Simulation summary

Task: estimate the GGA-PBEsol result for molybdenum disilicide [I4/mmm, #139] (C11b, compression ∥ [100], all other σ_ij = 0) (remark: past the first instability in r2SCAN).
Answer: compressive Cauchy stress at a compressive strain of 12% 47.5 GPa, compressive Cauchy stress at a compressive strain of 14% 52.8 GPa, compressive Cauchy stress at a compressive strain of 14.7% 53.2 GPa, compressive Cauchy stress at a compressive strain of 15% 53.0 GPa, compressive Cauchy stress at a compressive strain of 15.5% 52.1 GPa and compressive Cauchy stress at a compressive strain of 16% 21.7 GPa